Calculated properties

Compound & System & Functional & Remark & Hf 4f7/2 BE shift from the substrate signal [eV] & Initial-state term of ΔE$_B$(Hf 4f7/2) relative to the substrate line [eV] & Hf 4f7/2 XPS shift due to final-state effects, measured from the substrate's own peak [eV] \\
\hline
hydroxylated monoclinic HfO2(-111), with 2.3 terminal OH and 2.3 bridging OH per nm² & surface Hf atom (bonded to 6 O, and to F of the adsorbate; 1.9 Å below the adsorbate-free surface's top heavy atom) beside intact adsorbed CF4, coverage 0.76 per nm² & r²SCAN ΔSCF on r²SCAN+rVV10 geometries & its lab check passed, but had no case like this; less sure for a transition metal in a compound & 0.21 & 0.13 & 0.08 \\